DFT-PBE gives SiSn (C2/c) (+0.5% biaxial strain in the (001) plane) a lattice parameter along the a axis of 8.623 Å, a cell parameter along the b axis of 8.619 Å, a c of 7.282 Å, a density of 4.419 g/cm3, a mean nearest-neighbor separation of 2.510 Å and a shortest Si nearest-neighbour distance of 2.388 Å.